{"compound": "AlNaGe", "space_group": "P4/nmm", "method": "r2SCAN meta-GGA", "density of states within about 0.4 eV of the Fermi level [states/eV per atom]": 0.108}
{"compound": "A15 PbNb₃", "space_group": "Pm-3n", "system": "neutral Pb_Nb, supercell of 32 atoms", "method": "r2SCAN meta-GGA", "density of states within about 0.4 eV of the Fermi level [states/eV per atom]": 0.731}
{"compound": "CaCu5-type Cu₅La", "system": "neutral Cuᵢ, supercell of 36 atoms", "method": "r2SCAN meta-GGA", "density of states within about 0.4 eV of the Fermi level [states/eV per atom]": 0.526}
{"compound": "Mo₃NbAs₄", "space_group": "Pm", "system": "biaxially strained by -1% in the ordered crystal's own (001) plane", "method": "PW91", "density of states within about 0.4 eV of the Fermi level [states/eV per atom]": 0.577}
{"compound": "TiZrHfN₃", "space_group": "P3m1", "system": "neutral V_Hf, supercell of 24 atoms", "method": "DFT (PBEsol)", "density of states within about 0.4 eV of the Fermi level [states/eV per atom]": 0.315}
{"compound": "Pt3PdGe2Si2", "space_group": "Pm", "method": "DFT (PBEsol)", "density of states within about 0.4 eV of the Fermi level [states/eV per atom]": 0.260}
{"compound": "ordered Sn₀.₇₅Ge₀.₂₅Se₂", "space_group": "C2/m", "system": "neutral V_Se (site 1 of 4), supercell of 24 atoms", "method": "DFT-LDA", "density of states within about 0.4 eV of the Fermi level [states/eV per atom]": 0.233}
{"compound": "Fe₃Mo₃N", "space_group": "Fd-3m", "method": "DFT (PBE)", "remark": "not the ground state", "density of states within about 0.4 eV of the Fermi level [states/eV per atom]": 1.034, "spin polarisation near the Fermi level [%]": 1.93, "largest spin moment on one atom [μB]": 1.330}
{"compound": "ordered ThAs₀.₂₅P₀.₇₅", "space_group": "Im-3m", "system": "Si_As, site fraction 1/4", "method": "r2SCAN+SOC", "density of states within about 0.4 eV of the Fermi level [states/eV per atom]": 0.668}
{"compound": "Al₅Mo", "space_group": "R-3c", "system": "neutral V_Al (next to 10 Al and 2 Mo), supercell of 48 atoms", "method": "r2SCAN+rVV10", "density of states within about 0.4 eV of the Fermi level [states/eV per atom]": 0.192}
{"compound": "Al6As", "space_group": "R-3m", "system": "Ge substituting for Al (next to 5 Al and 1 As), 8.33% Ge", "method": "PBE+D3(BJ)+SOC", "remark": "doubtful: the average over energy may be far from the value at the Fermi level itself, and can even change the other way", "density of states within about 0.4 eV of the Fermi level [states/eV per atom]": 0.253}
{"compound": "Cu₃Li", "space_group": "Fmmm", "system": "-0.5% biaxial strain in the (110) plane", "method": "PBE+D3(BJ)", "density of states within about 0.4 eV of the Fermi level [states/eV per atom]": 0.322}
{"compound": "Ga₂NAs", "space_group": "R3m", "method": "DFT (PBEsol)", "density of states within about 0.4 eV of the Fermi level [states/eV per atom]": 0.138}
{"compound": "TiMoS2Se2", "space_group": "P3m1", "method": "GFN1-xTB (tight binding)", "density of states within about 0.4 eV of the Fermi level [states/eV per atom]": 0.329}
{"compound": "SnMn₆MgGe₅", "space_group": "P-6m2", "method": "r2SCAN+rVV10", "density of states within about 0.4 eV of the Fermi level [states/eV per atom]": 0.449, "spin polarisation near the Fermi level [%]": -6.92, "largest spin moment on one atom [μB]": 2.663}
{"compound": "CdSnSeTe", "space_group": "R3m", "system": "neutral Sn_Te, supercell of 28 atoms", "method": "RPBE", "density of states within about 0.4 eV of the Fermi level [states/eV per atom]": 0.222}
{"compound": "W3GaN", "space_group": "Pm-3m", "method": "PW91", "density of states within about 0.4 eV of the Fermi level [states/eV per atom]": 0.453}
{"compound": "Al₆TaTi", "space_group": "P4/mmm", "system": "neutral Al_Ta, supercell of 32 atoms", "method": "SCAN", "density of states within about 0.4 eV of the Fermi level [states/eV per atom]": 0.308}
{"compound": "ordered Sn₀.₄Ge₀.₃Si₀.₃", "space_group": "Imm2", "system": "Al_Sn (next to 2 Si and 2 Sn), dopant: Al, 25%", "method": "DFT (PBE)", "density of states within about 0.4 eV of the Fermi level [states/eV per atom]": 0.169}
{"compound": "InAc₃", "space_group": "P6₃/mmc", "system": "Hf_Ac, site fraction 1/18", "method": "r2SCAN meta-GGA", "density of states within about 0.4 eV of the Fermi level [states/eV per atom]": 1.087}
{"compound": "TaW2N3", "space_group": "P-6m2", "system": "O substituting for N (site 3 of 4), 16.7% O", "method": "DFT (PBE)", "density of states within about 0.4 eV of the Fermi level [states/eV per atom]": 0.366}
{"compound": "NbSF2", "space_group": "P4/mmm", "system": "Ta substituting for Nb, 1 in 8", "method": "RPBE", "density of states within about 0.4 eV of the Fermi level [states/eV per atom]": 0.453}
{"compound": "Al₂Ga₂Sr", "space_group": "Imm2", "system": "neutral Gaᵢ, supercell of 25 atoms", "method": "DFT (PBEsol)", "density of states within about 0.4 eV of the Fermi level [states/eV per atom]": 0.308}
{"compound": "Ni₃Pt₂", "space_group": "C2/m", "method": "DFT (PBEsol)", "density of states within about 0.4 eV of the Fermi level [states/eV per atom]": 1.488, "spin polarisation near the Fermi level [%]": -41.36, "largest spin moment on one atom [μB]": 0.672}